First-principles data

According to DFT-r2SCAN, a Ga atom (with a share of the trapped electrons; neighbours O at 1.87, 1.98 and 2.02 Å; nearest metal Ga at 2.55 Å; 1.49 Å from the defect) at an O vacancy (charge 0; the missing O was bonded to 3 Ga; nearest metals Ga at 1.5 Å, Ga at 1.7 Å, Ga at 2.9 Å, Ga at 3.0 Å and Zn at 3.5 Å) in Ga-Zn-O in the amorphous phase (Ga:Zn at. ratio 5:1) (remark: such values missed their lab check; a learned potential made the glass) has a quadrupole coupling C_Q of ⁷¹Ga of -24.2 MHz and a field-gradient asymmetry η of 0.67.
At the DFT-PBEsol level, the band of the antisymmetric Al-N stretch of N bonded to three Al and Hf (the 2nd highest in wavenumber of 3 such; one mode per cell) at the reacting site after the step Hf(NMe2)4 → Hf(NMe2)3* + NMe2* on adsorbate-free AlN(101̄0) (0.9 nm² per periodic cell) (remark: the product may have lower forms) shows a harmonic wavenumber of 698 cm-1.
At the r2SCAN+rVV10 level, the band of the Ga-O stretch of O bonded to Ga and Mo (mixed with the Mo-O stretch of O bonded to Ga and Mo; one mode per cell) at the reacting site after the step O-H* + MoO2Cl2 → O-MoO2Cl* + HCl on amorphous InGaZnO₄ slab bearing 6.9 OH per square nanometer of surface (1.2 nm² per periodic cell) (remark: one small patch, and a learned potential made the glass; the product may have lower forms; less sure, as it couples to atoms that were held) shows a share of the named motion in the band of 64 %.
At the PBEsol on r2SCAN geometries level, interstitial H (4.1 Å into the monoclinic HfO2(010) from the electrode's outer plane; nearest its centre are H at 0.0 Å, Hf at 2.1 Å and Hf at 2.2 Å) in a stack of Mo(110)/m-HfO₂(010)/Mo(110) (+5.6 O/nm²) (remark: atoms' shifts narrowly missed their lab check; one small model of the interface; includes a wider rearrangement of the stack; atoms move off their sites) shows an initial-state Hf 4f binding-energy shift caused by the defect (one atom 2.1 Å from the defect's centre) of 0.15 eV, an initial-state Hf 4f binding-energy shift caused by the defect (one atom 2.2 Å from the defect's centre, the lower in value of 2 sorts there) of -0.54 eV, an initial-state Hf 4f binding-energy shift caused by the defect (one atom 2.2 Å from the defect's centre, the higher in value of 2 sorts there) of 0.08 eV, an initial-state O 1s binding-energy shift caused by the defect (one atom 2.4 Å from the defect's centre) of 0.26 eV, an initial-state O 1s binding-energy shift caused by the defect (one atom 2.5 Å from the defect's centre, the lower in value of 2 sorts there) of -0.35 eV and an initial-state O 1s binding-energy shift caused by the defect (one atom 2.5 Å from the defect's centre, the higher in value of 2 sorts there) of 0.01 eV.
At the DD-PBE0 on HSE06 geometries level, an oxygen-site vacancy adjacent to lanthanum substituting for zirconium (VO–LaZr) in monoclinic zirconium dioxide (charge -2, spin 1/2, on the O site with 3 Zr at a mean 2.09 Å, about C1 symmetry, nucleus: Zr with 7 O at 2.06 to 2.26 Å, 3.55 Å from the atom with the most spin) (remark: hardly checked against measurements for such a metal; the orbital term is left out, and may be large; the isotropic part lacks core polarization) shows an axial ⁹¹Zr hyperfine coupling b (A∥ = a + 2b) of -0.72 MHz.
At the PBEsol ΔSCF on r2SCAN+rVV10 geometries level, a C atom (bonded to 3 H and C; one of 2 alike) of intact adsorbed AlMe2(OiPr) on (111) surface of TiN with a full NH overlayer where the next nitrogen layer would lie (coverage = 1.08/nm2) (remark: not checked against measurements; an idealized termination; the hole is probably overscreened in this small cell) shows a core-level C 1s binding-energy shift (relative to C bonded to 3 H and C in gaseous AlMe2(OiPr), after adding the adsorbate-free surface's work function) of -2.26 eV.
According to HISS, a Si vacancy near the interface of nitridated SiO₂ with the polar faces of 4H-SiC (5.8 Å into the 4H-SiC from interface 1, the Si face, (0001), of 4H-SiC against nitrided SiO2, at a site bonded to 4 C) (remark: one site in one model; the same calculation in HSE06 missed its lab check) has an effective correlation energy U (charge -2) of 1.04 eV.
At the optB88-vdW//rev-vdW-DF2 level, Zn(C2H5)2 adsorbed on Rh(111) precovered with 1.9 acac per nm² (1.57 nm² cell, acac: acetylacetonate) (remark: the same calculation in rev-vdW-DF2 missed its lab check on clean surfaces; an adsorbed state may be short-lived; only a state on top of the layer, and a chemisorbed one may have been missed; it may split as it lands) shows an adsorption energy (negative if bound) of -0.58 eV.
At the transition-state theory on rev-vdW-DF2 level, an isolated Nb adatom on clean β-Mo₂N(001) (remark: the same calculation in r2SCAN+rVV10 missed its lab check on barriers; the adatom is metastable, as it's lower once it enters or rearranges the surface) shows a rate per path of hopping in the easiest direction (25 °C) of 10 s⁻¹, a rate per path of hopping in the easiest direction (100 °C) of 2100 s⁻¹, a rate per path of hopping in the easiest direction (250 °C) of 850000 s⁻¹ and a rate per path of hopping in the easiest direction (400 °C) of 2.4e+07 s⁻¹.
At the r2SCAN on HSE06 geometries level, a substitutional palladium impurity (PdC) in cubic diamond (carbon) (charge +1, spin 1/2, about C3v symmetry, nucleus: C with 4 C at 1.54 to 1.57 Å, 2.55 Å from the atom with the most spin, mean of 6 alike) (remark: in a test radical the isotropic part was over 25% off the all-electron value) shows an isotropic ¹³C hyperfine coupling a of 7.25 MHz and an axial ¹³C hyperfine coupling b (A∥ = a + 2b) of 1.37 MHz.
According to G0W0@ωB97X-D3(BJ)//ωB97X-D3(BJ), gaseous InCl2(OCH2CF3) (name: dichloro(2,2,2-trifluoroethoxo)indium) (remark: not checked against measurements) has a binding energy of occupied level 8 (counted from the highest, with levels of like energy grouped) of 15.3 eV, a binding energy of occupied level 9 (counted from the highest, with levels of like energy grouped) of 16.0 eV, a binding energy of occupied level 10 (counted from the highest, with levels of like energy grouped) of 16.0 eV, a binding energy of occupied level 11 (counted from the highest, with levels of like energy grouped) of 16.1 eV, a binding energy of occupied level 12 (counted from the highest, with levels of like energy grouped) of 16.7 eV and a binding energy of occupied level 13 (counted from the highest, with levels of like energy grouped) of 17.1 eV.
At the HISS level, the S_O substitutional defect near the interface of amorphous HfO₂ on 1L MoS₂ (d = 1.4 Å from interface 2 into a-HfO₂, local coordination 3 × Hf) (remark: one site in one model; a metastable level in HSE06; a nearby site is lower; a lower state of another sort isn't counted; includes a wider rearrangement of the stack; its depth differs with its charge; the same calculation in HSE06 missed its lab check) shows a transition level above valence band of monolayer MoS2 (+4/+3) of 1.13 eV.